Simulation summary

| Formula | Symmetry | Case | Theory | Remark | Result | experimental value |
|---|---|---|---|---|---|---|
| VZrCSi | P-3m1 | at the lattice parameters of TiVCSi | PBEsol | - | phonon resistivity ρph perpendicular to c at room temperature 16.19 μΩ·cm; phonon-limited resistivity along the c axis at room temperature 25.33 μΩ·cm; EPC constant λ 0.287; electronic mean free path at room temperature 8.960 nm | - |
| Lu2YBiO6 | R3 | - | r²SCAN | - | mean distance to the closest neighbouring atom 2.210 Å; lattice parameter a 5.791 Å; mean Y-site bond distance (CN = 3) 2.266 Å | - |
| Cu4Zn2Sn2SeS7 | Pm | - | PET-MAD-S 1.6+D3(BJ) (machine-learned potential) | - | Hill-averaged shear modulus GH 27.97 GPa; isotropic Young's modulus in the Voigt–Reuss–Hill (VRH) scheme 74.56 GPa; frequency of the highest optical mode at Γ in the computed cell 348.3 cm^-1; formation energy referenced to the Pmn21 phases of Cu₂ZnSnS₄ and Cu₂ZnSnSe₄ 2.727 meV per atom; ν_VRH 0.333; polycrystalline longitudinal sound velocity 4.810 km/s | - |
| Al₅In₂P₃Sb₄ | R3m | - | r²SCAN | without LO-TO splitting | ω_max(Γ) 440 cm^-1 | - |
| rhombohedral barium titanium oxide | - | +0.5% uniaxial strain parallel to [11-20] | vdW-DF3-opt2 | - | computed smallest direct gap 2.676 eV | unstrained BaTiO3 (tetragonal, P4mm): smallest direct gap = 3.05 eV (single crystal, 298 K, from k^2 extrapolation, optical absorption edge) |
| NbNaS₃ | Amm2 | - | HSE06 | - | computed smallest direct gap 1.453 eV | - |
| SnCu₄ | I4/m | under biaxial strain of +0.8% in the (001) plane | r²SCAN | - | density of states within about 0.2 eV of the Fermi energy 0.243 states/eV per atom; energy relative to the unstrained structure 0.500 meV per atom; mean in-plane stress (negative in compression) 0.548 GPa | - |
| scandium sesquisulfide | C2/m | -0.75% uniaxial strain parallel to [010] | PBEsol | without LO-TO splitting | ω_max(Γ) 372 cm^-1 | - |
| L12 FePd3 | Pm-3m | - | r2SCAN+SOC | - | net magnetization 1.10 μB/atom | saturation moment per atom = 1 μB (Cu3Au type, approximate value) |
| calcium nitride | P-3m1 | - | LDA | - | computed smallest direct gap 2.108 eV | Ca3N2 (α, anti-bixbyite, Ia-3): band gap = 1.55 eV |
| ZnTeO4 | P2/c | +1.2% biaxial strain in the (010) plane | r²SCAN | - | energy relative to the unstrained structure 2.728 meV per atom; mean in-plane stress (negative in compression) 3.241 GPa | - |
| Al₂GaInN₄ | R-3m | -1% uniaxial strain parallel to [0001] | r²SCAN | - | energy relative to the unstrained structure 1.726 meV per atom; σ (uniaxial, tension positive) -5.471 GPa | - |